Computed values

According to HSE06, the complex formed by a N-on-O substitution and a N-on-O substitution (N_O–N_O) in cubic yttria (Ia-3) (charge +2, spin 1, about C2 symmetry, nucleus: Y with 4 O at 2.18 to 2.21 Å and 2 N at 2.36 Å, 2.36 Å from the atom with the most spin) has a net spin on the atom (in its Voronoi cell) of 0.067 electrons, a net s spin on the atom (in its PAW sphere) of -0.003 electrons, a net p spin on the atom (in its PAW sphere) of 0.028 electrons, a net d spin on the atom (in its PAW sphere) of 0.058 electrons and a net f spin on the atom (in its PAW sphere) of 0.012 electrons.
According to r2SCAN on HSE06 geometries, the complex formed by a C-on-O substitution and a Zr-on-Si substitution (C_O–Zr_Si) in low quartz (silica) (charge +1, spin 1/2, about C1 symmetry, nucleus: C with 1 O at 1.35 Å, 1 Si at 1.82 Å and 1 Zr at 2.13 Å, part of the defect and with the most spin) (remark: a lower, rearranged state exists) has a net spin on the atom (in its Voronoi cell) of 0.631 electrons.
According to PBEsol on HSE06 geometries, Al on Si's site next to Al on Si's site in 3C-SiC (F-43m) (3C polytype, charge -1, spin 1/2, about C2v symmetry, nucleus: Si with 4 C at 1.83 to 1.89 Å, 1.83 Å from the atom with the most spin, mean of 2 alike) has a net spin on the atom (in its Voronoi cell) of 0.005 electrons.
At the DD-PBE0 on HSE06 geometries level, the complex formed by a B-on-Si substitution and a Si-on-Hf antisite (B_Si–Si_Hf) in zircon-type hafnium silicate (charge -2, spin 1/2, about Cs symmetry, nucleus: Hf with 8 O at 2.10 to 2.32 Å, 3.34 Å from the atom with the most spin, mean of 2 alike) shows a net spin on the atom (in its Voronoi cell) of 0.002 electrons.